First-principles data

DFT (r2SCAN) predicts that CaCu2O3 (Cmmm) has an electron mass (along a) of 1.5 m_e, an electron mass (along b) of 1.8 m_e and an electron mass (along c) of 22 m_e. DFT (r2SCAN) predicts that monoclinic TiSb2 (C2/m, #12) has a states at Fermi level with spin-orbit coupling of 0.73 per eV per atom. r2SCAN+U gives Na4CrO4 (P-1) a bulk modulus of 60 GPa. r2SCAN+rVV10 shifted to the HSE06 gap predicts that triclinic CsPH (P1, #1) has an onset of direct absorption at 1 per μm of 2.92 eV, a calculated onset above band gap of 0.22 eV, an onset of direct absorption at 10 per μm of 3.33 eV, a direct absorption at 589 nm of 0.00 per μm and an efficiency of an ideal solar cell 0.5 μm thick by direct absorption of 5.1 %. DFT (r2SCAN) predicts that AgPtScO4 (Imma) has a bulk modulus of 143 GPa. DFT (r2SCAN) gives rhombohedral Na6Au2Ga (R-3m, #166) an interband ε2 (3 eV) of 5.2 and an interband ε2 (5 eV) of 2.1. DFT (r2SCAN) predicts that monoclinic CsH5I2O6F4 (P21/c, #14) has an elastic constant (C44) of 13.1 GPa, an elastic constant (C55) of 9.4 GPa, an elastic constant (C66) of 8.6 GPa, an elastic constant (C15) of -0.9 GPa, an elastic constant (C25) of 0.3 GPa and an elastic constant (C35) of 0.8 GPa. DFT (r2SCAN) gives tetragonal SrCoAgP (P4/nmm, #129) a bulk modulus of 64 GPa. DFT (r2SCAN) gives CuGa2Se4 (I-42m) a permittivity at 633 nm (ε1) of 4.4 and a permittivity at 633 nm (ε2) of 1.4. hybrid DFT (HSE06) predicts that trigonal LiPbPuBr6 (P-31c, #163) has a calculated band gap of 3.3 eV. r2SCAN+rVV10 gives rhombohedral Tl3Bi3UTe8 (R-3m, #166) a nearest neighbours (U–Te) of 3.10 Å, a nearest neighbours (Bi–Te) of 3.14 Å and a nearest neighbours (Tl–Te) of 3.37 Å. r2SCAN+rVV10 shifted to the HSE06 gap gives monoclinic C6H14Mn2N2O10P2 (P21/c, #14) an onset of direct absorption at 1 per μm of 3.86 eV, a calculated onset above band gap of 0.03 eV, an onset of direct absorption at 10 per μm of 4.15 eV, a direct absorption at 589 nm of 0.00 per μm and an efficiency of an ideal solar cell 0.5 μm thick by direct absorption of 0.1 %. DFT (r2SCAN) gives monoclinic Hf8C2N3 (C2/m, #12) an interband ε2 (0.5 eV) of 44, an interband ε2 (0.75 eV) of 32, an interband ε2 (1 eV) of 27, an interband ε2 (1.25 eV) of 21, an interband ε2 (1.5 eV) of 20 and an interband ε2 (2 eV) of 15. DFT (r2SCAN) gives Mo3Co3C (Fd-3m) a plasma frequency of 2.37 eV, a rms Fermi velocity of 1.72 ×10⁵ m/s, a resistivity times mean free path of 17.8 ×10⁻¹⁶ Ω m² and a spin polarisation of current of 25 %. DFT (r2SCAN) gives monoclinic La2AgSn2 (C2/m, #12) a mean Bader basin volume (La) of 26.2 Å³, a mean Bader basin volume (Ag) of 24.6 Å³ and a mean Bader basin volume (Sn) of 33.3 Å³. DFT (r2SCAN) predicts that orthorhombic Ba2Ga3Si (Fmmm, #69) has a field gradient Vzz (Si) of -1.13 ×10²¹ V/m² and a field gradient's asymmetry (Si) of 0.27. DFT (r2SCAN) predicts that orthorhombic Li3Rh2Zn (Fddd, #70) has an electrons per atom (filled shells, Rh 4d) of 8.7, a band centre from the Fermi level (filled shells, Rh 4d) of -2.18 eV, an electrons per atom (filled shells, Zn 3d) of 10 and a band centre from the Fermi level (filled shells, Zn 3d) of -7.21 eV. DFT (r2SCAN) predicts that tetragonal Sc2Cu2Al (P4/mbm, #127) has a formation energy of -0.4 eV/atom. DFT (r2SCAN) predicts that cubic Sc12Ni6Ga (Im-3, #204) has an electrons per atom (filled shells, Sc 3d) of 1.9, a band centre from the Fermi level (filled shells, Sc 3d) of -1.50 eV, an electrons per atom (filled shells, Ni 3d) of 8.9, a band centre from the Fermi level (filled shells, Ni 3d) of -2.26 eV, an electrons per atom (filled shells, Ga 4s) of 1.3 and a band centre from the Fermi level (filled shells, Ga 4s) of -6.21 eV. r2SCAN+rVV10 shifted to the HSE06 gap gives monoclinic In3SbSe6 (P21/m, #11) a refractive index at long wavelengths of 3.52, an electronic permittivity of 12.4, a refractive index at 589 nm of 4.06, a birefringence at long wavelengths of 0.344, a birefringence at 589 nm of 0.660 and an onset of direct absorption at 1 per μm of 1.41 eV. DFT (r2SCAN) predicts that tetragonal RhCu4Zn5 (P4/mmm, #123) has an interband ε2 (3 eV) of 6.9 and an interband ε2 (5 eV) of 6.9. DFT (r2SCAN) gives monoclinic AgIn8Bi2 (C2/m, #12) a reflectance (450 nm) of 80 %, a reflectance (550 nm) of 80 %, a reflectance (633 nm) of 80 % and a reflectance (650 nm) of 80 %. r2SCAN+rVV10 gives monoclinic PdTiSe2 (P21/c, #14) a volume of 22 Å³/atom. r2SCAN+rVV10 predicts that tetragonal SrCaSn2P2 (P4mm, #99) has a formation energy of -0.9 eV/atom.